[DFT (LDA)] tetragonal BiOBr (P4/nmm), neutral Br vacancy, 24-atom cell, from the pure elements: formation energy E_f = 3.21 eV
[DFT (r2SCAN)] monoclinic Al4SnO8 (C2/m, no. 12), neutral Al vacancy (V_Al) (4-fold site), 26-atom supercell, elemental reference states (remark: doubtful: it includes the strain energy of another functional's geometry): formation energy E_f = 13.03 eV
[DFT (LDA)] gray Se, neutral H in an interstitial position (H_i), 27-atom supercell, elemental reference states (remark: doubtful: it includes the strain energy of another functional's geometry): formation energy E_f = 0.67 eV
[AM05] rhombohedral YSc3AlN5 (R3m, no. 160), neutral N vacancy (V_N) (site 3 of 5), 30-atom supercell, elemental reference states (remark: doubtful: it includes the strain energy of another functional's geometry): formation energy E_f = 3.09 eV
[DFT (PBEsol)] Ga3P2As (P3m1), neutral P-on-Ga antisite (next to 3 As and 1 P), 24-atom cell, from the pure elements (remark: doubtful): formation energy E_f = 2.32 eV
[rVV10] beta-MgCl2 (P-3m1, no. 164), neutral Cl vacancy (V_Cl), (0001) biaxial strain ε = +1%, 72-atom cell, Mg-rich limit: formation energy E_f = 1.56 eV
[MACE-MPA-0 (machine-learned potential)] AgCu3O2 (R-3m), neutral Ag vacancy, 24-atom cell, from the pure elements: formation energy E_f = -0.12 eV
[DFT (PBEsol)] triclinic ordered Sn0.375Si0.625 (P1, no. 1), neutral Si on the Sn site (Si_Sn) (next to 2 Si and 2 Sn), Si-rich limit, 32-atom supercell: formation energy E_f = 0.08 eV
[PET-OMat-S (machine-learned potential)] 2H-AgAlO2, neutral Al on the Ag site (Al_Ag), 32-atom supercell, elemental reference states: formation energy E_f = -0.93 eV
[PET-OMat-S (machine-learned potential)] trigonal Cd2HgZn3Te6 (P3m1, no. 156), neutral Te on the Zn site (Te_Zn) (site 1 of 3), 36-atom supercell, elemental reference states: formation energy E_f = 2.25 eV
[DFT (PBEsol)] trigonal Ga3PSb2 (P3m1, no. 156), neutral P vacancy (V_P), 24-atom supercell, elemental reference states: formation energy E_f = 2.17 eV
[PET-OMAD-S (machine-learned potential)] WC-type NbN (P-6m2, no. 187), neutral Nb vacancy (V_Nb), Nb-rich limit, 36-atom supercell: formation energy E_f = 2.87 eV
[SevenNet-0 (machine-learned potential)] orthorhombic Mg2PtO4 (Imma, no. 74), neutral Mg vacancy (V_Mg) (4-fold site), 28-atom supercell, elemental reference states: formation energy E_f = 6.13 eV
[SCAN] ZrSn2S6, neutral S vacancy (V_S) (next to 2 Sn and 1 Zr) in a sheet, 27-atom supercell, elemental reference states (remark: doubtful: it includes the strain energy of another functional's geometry): formation energy E_f = 1.81 eV
[PET-MAD-S 1.6 (machine-learned potential)] tetragonal GaSb (I-4m2, no. 119), neutral Ga vacancy (V_Ga), (001) biaxial strain ε = +3%, 32-atom cell, Ga-rich limit: formation energy E_f = 2.44 eV
[r²SCAN+D3(BJ)-ATM+SOC] monoclinic TaMo3S6Se2 (Pm, no. 6), neutral S vacancy (V_S) (site 5 of 6), 24-atom supercell, elemental reference states (remark: doubtful: it includes the strain energy of another functional's geometry): formation energy E_f = 3.49 eV
[DFT (PBEsol)] tetragonal Mn3O4 (I41/amd, no. 141), neutral Mn vacancy (V_Mn) (site 2 of 2), O-rich limit, 28-atom supercell: formation energy E_f = -1.72 eV
[MACE-MPA-0 (machine-learned potential)] Pb2SSe (P4/mmm), neutral S vacancy, 32-atom cell, from the pure elements: formation energy E_f = 2.00 eV
[DFT (PBEsol)] tetragonal In2NAs (P-4m2, no. 115), neutral As vacancy (V_As), 32-atom supercell, elemental reference states: formation energy E_f = 0.00 eV
[PET-OMat-S (machine-learned potential)] Cd2AsPSe6, neutral Se on the Cd site (Se_Cd) (site 2 of 2) in a sheet, 30-atom supercell, elemental reference states: formation energy E_f = 2.31 eV
[PET-OMat-S (machine-learned potential)] trigonal HfZrTiN3 (P3m1, no. 156), neutral Ti vacancy (V_Ti), 24-atom supercell, elemental reference states: formation energy E_f = 2.88 eV
[r²SCAN+D3(BJ)] orthorhombic ordered In0.25Ga0.75As (Amm2, no. 38), neutral Ga vacancy (V_Ga) (site 2 of 2), 32-atom supercell, elemental reference states (remark: doubtful: it includes the strain energy of another functional's geometry): formation energy E_f = 3.83 eV
[PET-OMat-S (machine-learned potential)] GaAl2BN4 (Fmm2), neutral B-on-Ga antisite, 32-atom cell, from the pure elements: formation energy E_f = -0.52 eV
[DFT (r2SCAN)] hexagonal CeNiAs (P63/mmc, no. 194), neutral Ce vacancy (V_Ce), 24-atom supercell, elemental reference states (remark: doubtful: it includes the strain energy of another functional's geometry): formation energy E_f = 3.54 eV